First-principles data

Task: estimate the r2SCAN result for the neutral La vacancy (8-fold site) in Ga2Ir3La3 in P2_1/m, monoclinic (supercell size: 32 atoms).
Answer: mean radial displacement of the defect's first coordination shell (positive outward) -0.031 Å and displacement d_max of the most displaced host atom 0.282 Å